| Compound | System | Method | Remark | Bond length averaged over the stretching bonds [Å] |
|---|---|---|---|---|
| TMS-functionalized SiO2(101) (α-cristobalite, 2.4 OTMS and 2.4 OH per nm²) | band of the antisymmetric C-H stretch of CH3 bonded to Si (6 modes per cell) at the reacting site before the step O-H* + HfCl4 → O-HfCl3* + HCl, slab model with a cell area of 1.6 nm² | rev-vdW-DF2 | one of several forms of this termination | 1.102 |